When C replacing O next to Ge replacing Ga in monoclinic Ga2O3 (charge 0, spin 1/2, on the Ga site with 4 O at a mean 1.84 Å and the O site with 3 Ga at a mean 1.87 Å, about C1 symmetry, nucleus: Ga with 1 C at 1.93 Å and 5 O at 1.97 to 2.20 Å, 1.93 Å from the atom with the most spin) is calculated with r²SCAN on HSE06 geometries, the quadrupole coupling eQVzz/h of ⁶⁹Ga is -51.9 MHz and the net spin on the atom (in its Voronoi cell) is -0.001 electrons. We ran r²SCAN on HSE06 geometries on Ca on Ga's site next to Cd on Ga's site in wurtzite GaN [P63mc] (charge +1, spin 3/2, about C1 symmetry, nucleus: Ga with 4 N at 1.91 to 1.95 Å, 4.09 Å from the atom with the most spin) (remark: a state with opposed spins is lower; the ground state is unsure) and found that its quadrupole coupling eQVzz/h of ⁶⁹Ga is -8.45 MHz and its net spin on the atom (in its Voronoi cell) is -0.005 electrons.